Computed values

According to r²SCAN+rVV10, cubic BaSnO3 in Pm-3m has a formation energy of -2.6 eV/atom.
According to HSE06, Cd2ScN in R-3m has a formation energy of 0.4 eV/atom.
At the r2SCAN level, Sc4AuAg2Cd in R-3m shows a formation energy of -0.5 eV/atom.
At the SevenNet-0 (machine-learned potential) level, Eu2Li2Te2HF in P21/m (2 + 2 superlattice) shows a formation energy of -1.7 eV/atom.